Simulation summary

r2SCAN gives ZnZrO3 [R3c] an average volume per atom of 11.7 Å3/atom.

HSE06 gives BaKTeF [P4/nmm, No. 129] a calculated bandgap energy of 2.96 eV.

MS-B86bl predicts that UCs2I6 [Fm-3m, No. 225] has a net spin moment of 0.22 μ_B/atom.

PBEsol+DMFT gives cubic perovskite NiTlF3 [Pm-3m, No. 221] ((110) in-plane biaxial strain of -1%) a largest long-lived d-shell local moment in the paramagnetic state of 1.935 Bohr magnetons and a largest instantaneous d-shell magnetic moment of 1.952 Bohr magnetons.